DFT results

Crystal & Symmetry & System & Method & Remark & Result \\
\hline
HfCo2BGe & I4mm & - & r2SCAN & - & calculated energy gap 0.00 eV \\
monoclinic RbGaP & C2/m, #12 & - & r2SCAN & - & electron band mass 0.25 m_0 \\
monoclinic As₂S₅ & C2/c, #15 & substitutional Se impurity at the S site (site 2 of 3), 1 of 20 replaced & rMS-RPBEl & doubtful: it includes the strain energy of another functional's geometry & substitution energy E_sub -0.08 eV \\
orthorhombic LaTa₂N₄ & Cmcm, #63 & substitutional Y impurity at the La site, 1 of 6 replaced & r2SCAN & - & N(E) within ~0.4 eV of EF 0.163 states/eV per atom \\
tetragonal Pd₉NiSn₂ & P4/mmm, #123 & substitutional Pb impurity at the Sn site, 1 of 4 replaced & rev-vdW-DF2 & doubtful: it includes the strain energy of another functional's geometry & substitution energy E_sub 0.97 eV \\
monoclinic SrMg₃Hf₂Zr₂Sb₈ & C2/m, #12 & - & HSE06 & doubtful: it includes the strain energy of another functional's geometry & Mg₂HfZrSb₄–Sr₂HfZrSb₄ mixing energy (P2/m endmembers as reference) 29.13 meV/atom \\
TiMnIrSn & F-43m & - & r2SCAN & - & formation enthalpy -0.39 eV atom⁻¹ \\
CsRbScAgF6 & R3 & - & r2SCAN & - & polycrystalline shear modulus in the Voigt-Reuss-Hill approximation 15.40 GPa; modulus of elasticity (Hill average) 41.97 GPa; max. Γ phonon freq. (computed cell) 521.2 1/cm; VRH Poisson's ratio 0.363; aggregate compressional wave velocity VP 3.960 km s⁻¹; speed of sound (shear waves, polycrystal) 1.836 km s⁻¹ \\
BaZnGa & Pnma & (010) surface, 9.7 Å film & HSE06 & - & work function Φ 2.39 eV \\
tetragonal Mg₃BN₃ & P4/mmm, #123 & substitutional Pb impurity at the B site, 1 of 8 replaced & PET-OMat-S (machine-learned potential) & - & substitution energy E_sub 6.79 eV \\
trigonal AlGeO₃ & P3̄1m, #162 & - & HSE06 & - & compression modulus 146 GPa \\
GaSF & R3m & - & HSE06+D3(BJ) & - & calculated lowest direct bandgap 4.608 eV \\